Computed values

optPBE-vdW predicts that the (101) surface of Ti2V2Ir (I4/mmm) (11.9 Å film) has a density of electronic states g(E) within roughly 0.2 eV on either side of the Fermi level of 1.028 states/eV per atom.